| crystal | space group | case | theory | remark | result |
|---|---|---|---|---|---|
| the gas-phase dissociative electron attachment e⁻ + InCl3(CO) → InCl2(CO) + Cl⁻ | - | - | PBE0-D3(BJ)//ωB97X-D3(BJ) | not checked against measurements | thermochemical threshold Eth(0 K) 0.23 eV |
| indium(III) phosphide (InP) | F-43m | Ga_P at the perfect screw dislocation, Burgers vector 1/2⟨110⟩, line along ⟨110⟩, core structure: glide set, reconstructed with a double period, one defect per 16.7 Å of line | dielectric-dependent r²SCAN hybrid on r²SCAN geometries | the same calculation in r2SCAN missed its lab check in Si | segregation energy to the dislocation for charge state 0, sign chosen so that positive means attraction 1.77 eV |